r2SCAN meta-GGA predicts that SnGeSi2O8 [C2] has a hole eff. mass (directional harmonic avg.) of 3.401 m_0 and a mixing enthalpy with respect to C2221 GeSiO4 and C2221 SnSiO4 of 0.841 meV per atom.
GGA-PBEsol predicts that Ga substituting for Sn in CdSnAs2 [R-3m] (1 in 7) has an a-axis lattice constant of 3.953 Å, a cell length c of 19.53 Å, an average distance from the dopant site to its 6 nearest neighbors of 2.666 Å and a relative change in mean atomic volume of -1.401 %.
GGA-PBE predicts that the (001) surface of B1 strontium oxide (thickness t = 10.4 Å) has a computed bandgap energy of 2.37 eV. Experiment gives bulk SrO (Fm-3m) a band gap of 5.8 eV.
GGA-PBE gives ordered Cs0.5Rb0.5MgCl3 [P-6m2] an enthalpy of formation of -1.99 eV per atom.
GGA-PBE predicts that a neutral S antisite on the Pb site (next to 3 S and 3 Se) in Pb2SnS2Se [P3m1] (supercell of 24 atoms) has an average nearest-neighbor outward relaxation at the defect site of 0.036 Å and a displacement d_max of the most displaced host atom of 0.385 Å.
GGA-PBE gives SnGeSi4O12 [C2] a computed bandgap energy of 3.14 eV.
GGA-PBEsol predicts that WTeMo2O12 [P4] has a theoretical density of 5.461 g/cm3, an average nearest-neighbour interatomic distance of 1.852 Å, an a-axis lattice constant of 5.241 Å, a cell length c of 7.698 Å, a mean W–neighbor distance (5 nearest neighbors) of 1.896 Å and a mean Te–neighbor distance (5 nearest neighbors) of 1.910 Å.
GGA-PBE gives Sb substituting for Si in SrSi2 [P-3m1] (1 in 18) a density of states N(E) averaged over approximately E_F ± 0.4 eV of 0.259 states/eV per atom.
RPBE predicts that HgZn2Se3 [Imm2] has a computed bandgap energy of 0.38 eV.
GGA-PBE gives the (100) surface of ordered Cd0.2Zn0.8Se [I-4m2] (thickness t = 4.1 Å) an average nearest-neighbour interatomic distance of 2.422 Å, a film thickness (nucleus to nucleus) of 2.600 Å and a shortest nearest-neighbor distance of 2.396 Å.
GGA-PBE gives the (10-10) surface of RuAl2 [P-3m1] (thickness t = 4.9 Å) an E_vac − E_F of 4.39 eV.
r2SCAN meta-GGA predicts that Zr2RuPtNi2Si4 [C222] has a density of states N(E) averaged over approximately E_F ± 0.4 eV of 0.480 states/eV per atom, a highest Γ-point phonon frequency of the simulation cell of 525.6 1/cm and a mixing enthalpy with respect to I-4m2 ZrRuNiSi2 and I-4m2 ZrPtNiSi2 of -8.539 meV per atom.